Simulation summary

r²SCAN gives Ni2Sr4O7 in C2/m a theoretical density of 5.42 g/cm³, an energy above the convex hull of competing phases of -1 meV per atom, a cohesive energy of 5.12 eV/atom and a density of states at the Fermi level of 0.08 per eV per atom.
r2SCAN+rVV10 predicts that BiLaSbO6 in P-31c (remark: the magnetic order is undecided) has a magnetic moment of 0.11 Bohr magnetons per atom.
HSE06 predicts that MgRb6Si8 in Pa-3 has a theoretical smallest direct band-gap energy Eg,dir of 2.51 eV and a bandgap calculated with spin–orbit coupling (SOC) of 2.46 eV.
r²SCAN predicts that Ti3MgO6 in R-3 has an atomic volume of 10.4 Å3/atom.
r²SCAN predicts that Cu2NbHf in P4mm has a theoretical density of 10.55 g/cm³, an energy above the convex hull of competing phases of 47 meV per atom, a cohesive energy of 5.23 eV/atom and a density of states at the Fermi level of 0.63 per eV per atom.
r2SCAN+rVV10 predicts that InCr2As3 in R3m has a formation energy per atom of -0.22 eV/atom.
r2SCAN+rVV10 predicts that CuSbTeSe in P3m1 has a modulus of elasticity in shear of 25 GPa and a modulus of elasticity of 66 GPa.
r²SCAN predicts that In2TiGe in I4/mmm has a formation energy per atom of -0.07 eV/atom.